Fe2Al (I41/amd), (001) surface, 5.6 Å film by GAM → vacuum work function 4.29 eV
K$_2$Ni$_4$Se$_3$Te (No. 38) by PBEsol → electronic density of states near the Fermi level (within about 0.4 eV) 1.024 states/eV per atom, highest zone-center phonon frequency of the computed cell 237.8 cm⁻¹, mixing energy relative to KNi$_2$Te$_2$ and KNi$_2$Se$_2$ in the I4/mmm structure 4.265 meV atom⁻¹
Co$_3$Ir (No. 187), (11$\bar{2}$0) facet, 6.4 Å slab by r2SCAN → electronic density of states near the Fermi level (within about 0.2 eV) 0.864 states/eV per atom, spin polarization ratio near the Fermi energy -36.84 %, maximum site-projected spin moment 2.187 μB
CuGd (No. 221), (110) facet, 12.2 Å slab by HSE06 → vacuum work function 3.10 eV
HfTiSi (Pnma), (010) surface, 3.6 Å film by r2SCAN+SOC (remark: doubtful: it includes the strain energy of another functional's geometry) → surface energy σ 2.30 J m-2
Li$_2$N$_2$U (No. 164), (11$\bar{2}$0) facet, 6.9 Å slab by PBEsol+SOC → vacuum work function 2.50 eV
phi-AgIn$_2$ by r2SCAN (remark: doubtful) → electronic density of states near the Fermi level (within about 0.4 eV) 0.341 states/eV per atom
Cu3Au-type InPt$_3$, As$_{In}$ defect, 6.25% As substitution by r2SCAN → lattice parameter along the a axis 4.011 Å, average bond length at the dopant site (12 nearest neighbors) 2.820 Å, relative change in mean atomic volume -0.248 %
HfTe (P-6m2) by r2SCAN → electronic density of states near the Fermi level (within about 0.4 eV) 0.166 states/eV per atom
Cu$_2$Pd$_2$Pt (No. 6) by PET-OMat-S (machine-learned potential) → arithmetic mean of the Voigt and Reuss shear moduli 58.52 GPa, polycrystalline Young's modulus (Hill) 157.5 GPa, highest zone-center phonon frequency of the computed cell 245.1 cm⁻¹, mixing energy relative to Pt$_3$Cu$_2$ and Pd$_3$Cu$_2$ in the R$\bar{3}$m structure -8.846 meV atom⁻¹, VRH Poisson's ratio 0.346, aggregate compressional wave velocity V$_P$ 4.443 km s⁻¹
Al$_2$BGaP$_4$ (No. 156) by TASK → calculated band gap 1.36 eV
CN$_4$Ta$_5$ (No. 187), P$_{N}$ defect (site 2 of 2), substitution level 1/16 by r2SCAN → lattice parameter along the a axis 2.981 Å, c 14.50 Å, average bond length at the dopant site (6 nearest neighbors) 2.344 Å, relative change in mean atomic volume 2.416 %
GePt$_3$Si$_2$Ti$_3$ (No. 44), V$_{Ti}^{0}$ defect (site 2 of 2), pure-element reservoirs, 36-atom supercell by HSE06 (remark: doubtful: it includes the strain energy of another functional's geometry) → energy of formation 5.08 eV
CdO$_4$S (No. 63) by PBEsol → calculated largest gap near E$_F$ 3.032 eV, calculated energy of the lowest unoccupied state relative to the highest occupied state 3.032 eV
Ca$_4$MgS$_4$Te (No. 71) by PBEsol → K$_0$ 57 GPa
BaGe$_2$Sn$_2$ (No. 139), (100) facet, 7.4 Å slab by HSE06 → vacuum work function 3.54 eV
Ga$_4$Sb$_2$SnTe (No. 121), Cl$_{Te}$ defect, substitution level 1/4 by HSE06 (remark: doubtful) → substitution energy E$_{sub}$ 0.94 eV
Ag$_2$Pt (No. 10), (100) facet, 6.9 Å slab by HSE06 → vacuum work function 4.77 eV
Ir$_8$Mg, (110) thin film, ~12 Å slab cut parallel to {100} of the cubic parent structure, with Ru occupying the outermost Ir sites by HISS → electronic density of states near the Fermi level (within about 0.2 eV) 0.663 states/eV per atom
Cs$_2$I$_6$Th (No. 225), (111) facet, 20.6 Å slab by HSE03 → ionization potential 6.42 eV
LaMnAl3 (Pm-3m) by M06-SX → calculated band gap 0.00 eV
kononovite (FMgNaO$_4$S), Mg$_{S}^{0}$ defect, pure-element reservoirs, 32-atom supercell by LDA (remark: doubtful: it includes the strain energy of another functional's geometry) → energy of formation 6.20 eV
Mg2HgZnTe4 (P-4m2), Cd substituting for Zn, 1 in 4 by r2SCAN → lattice parameter along the a axis 4.569 Å, c 12.77 Å, average bond length at the dopant site (4 nearest neighbors) 2.845 Å, relative change in mean atomic volume 1.230 %
Cu$_2$S$_3$Zr (No. 12), (100) facet, 9.1 Å slab by HISS → ionization potential 6.04 eV